Calculated properties

LiBa4CrRe2O12 (R-3m, no. 166) by r2SCAN+U → energy of formation -2.65 eV per atom
FeBe4Ge (F-43m, no. 216) by r2SCAN → energy of formation 0.02 eV per atom
CsLuZnF6 (Pnma, no. 62) by PBE0 → energy of formation -3.40 eV per atom
BiGaSe2 (R-3m, no. 166) by r2SCAN+rVV10 → energy of formation -0.39 eV per atom